{"compound": "bare, unpassivated (-111) surface of the monoclinic polymorph of ZrO2", "system": "surface O atom (bonded to 2 Zr, and to Hf of the adsorbate; 0.1 Å above the adsorbate-free surface's top heavy atom) beside the adsorbed product of the step HfCl4 → HfCl3* + Cl*, at a coverage of 0.75/nm²", "method": "PBEsol ΔSCF on r²SCAN+rVV10 geometries", "remark": "its lab check passed, but had no case like this; the product may have lower forms", "O 1s core-electron binding energy (CEBE) from the adsorbate-free substrate's vacuum level on a scale anchored to one measured line [eV]": 535.55, "ΔBE(O 1s) vs. the substrate peak [eV]": 0.21}
{"compound": "amorphous InGaZnO4 with an amorphous SiO2 overlayer (model #2)", "system": "mean line of the regular O atoms inside the amorphous InGaZnO4 in a stack", "method": "r²SCAN ΔSCF on HSE06 geometries", "remark": "one small model of the interface", "XPS binding energy of O 1s from the valence-band edge of amorphous InGaZnO4, with single-line calibration to experiment [eV]": 528.75}
{"compound": "(101) surface of α-cristobalite SiO2 with a single-silanol density of 4.9 nm⁻²", "system": "O atom (in Cl3HHfInO2; bonded to Hf and In) of the adsorbed product of the step In-O-H* + HfCl4 → In-O-HfCl3* + HCl (earlier: InMe3 binds at O-H and loses Me as CH4, then H2O replaces the grafted group's Me with OH, releasing CH4 (twice)), at a coverage of 0.61/nm²", "method": "PBEsol ΔSCF on r²SCAN+rVV10 geometries", "remark": "its lab check passed, but had no case like this; the product may have lower forms", "O 1s core-electron binding energy (CEBE) from the adsorbate-free substrate's vacuum level on a scale anchored to one measured line [eV]": 536.59, "ΔBE(O 1s) vs. the substrate peak [eV]": -1.35}
{"compound": "bare amorphous InGaZnO4", "system": "surface O atom (bonded to 2 Ga, and to Cl of the adsorbate; 0.3 Å below the adsorbate-free surface's top heavy atom) beside intact adsorbed Cl2, coverage 0.86 per nm²", "method": "r²SCAN ΔSCF on r²SCAN+rVV10 geometries", "remark": "its lab check passed, but had no case like this; one small patch, and a learned potential made the glass; partly dissociated, with a bond stretched by over 18%; at best metastable, as a reacted form is lower", "O 1s core-electron binding energy (CEBE) from the adsorbate-free substrate's vacuum level on a scale anchored to one measured line [eV]": 537.17, "ΔBE(O 1s) vs. the substrate peak [eV]": 1.13, "initial-state part of BE(O 1s) − BE(substrate O 1s) [eV]": 1.62, "O 1s core-level shift from the substrate line (final-state part only) [eV]": -0.49}
{"compound": "surface-hydroxylated anatase TiO2(001) (4.7 OH_t/nm²)", "system": "surface O atom (bonded to 2 Ti, and to Ti of the adsorbate; 1.0 Å below the adsorbate-free surface's top heavy atom) beside the adsorbed product of the step O-TiCl3* + H2O → O-TiCl2(OH)* + HCl (earlier: TiCl4 binds at O-H and loses Cl as HCl), at a coverage of 0.78/nm²", "method": "r²SCAN ΔSCF on r²SCAN+rVV10 geometries", "remark": "its lab check passed, but had no case like this; the real surface's full reconstruction is left out; the product may have lower forms", "O 1s core-electron binding energy (CEBE) from the adsorbate-free substrate's vacuum level on a scale anchored to one measured line [eV]": 535.68, "ΔBE(O 1s) vs. the substrate peak [eV]": 0.03, "initial-state part of BE(O 1s) − BE(substrate O 1s) [eV]": -0.18, "O 1s core-level shift from the substrate line (final-state part only) [eV]": 0.21}
{"compound": "clean (0001)-oriented α-Al2O3 surface", "system": "surface O atom (bonded to 3 Al, and to C of the adsorbate; level with the adsorbate-free surface's top heavy atom) beside intact adsorbed CO2, at a coverage of 0.73/nm²", "method": "PBEsol ΔSCF on r²SCAN+rVV10 geometries", "O 1s core-electron binding energy (CEBE) from the adsorbate-free substrate's vacuum level on a scale anchored to one measured line [eV]": 538.45, "ΔBE(O 1s) vs. the substrate peak [eV]": 2.99}
{"compound": "fully oxygen-covered TiN(111), with the O adatoms extending the N sublattice and a third of them carrying H", "system": "surface O atom (bonded to 3 Ti; level with the adsorbate-free surface's top heavy atom) beside reacted N2O (split into N2 (with no bond to the surface) and O (on Ti)), at a coverage of 1.08/nm²", "method": "PBEsol ΔSCF on r²SCAN+rVV10 geometries", "remark": "its lab check passed, but had no case like this; an idealized termination; other products may be lower", "E_B(O 1s) (E_F = 0, calibrated to one experimental line) [eV]": 530.43}
{"compound": "gaseous bis(1-dimethylamino-2-propoxo)nickel (Ni(dmap)2)", "system": "O atom (bonded to C and Ni; one of 2 alike), molecule in isolation", "method": "PBEsol ΔSCF on r²SCAN+rVV10 geometries", "remark": "its lab check passed, but lacked some of these elements", "O 1s core ionization energy (vacuum-level reference, calibrated using one measured peak) [eV]": 535.35, "ΔE_B(O 1s) relative to O bound to 2 H in H2O(g) [eV]": -4.55}